Computed values

Ni2 Pt1 (P3̄m1), at the lattice parameters of CoNi₂ / LDA (VWN) / D(E) averaged from about 0.2 eV below to about 0.2 eV above E_F: 1.465 states/eV per atom / Fermi velocity averaged over the Fermi surface: 3.141 10⁵ m/s / DOS spin polarization near E_F: -60.12 % / highest spin magnetic moment among all atomic sites: 0.615 μB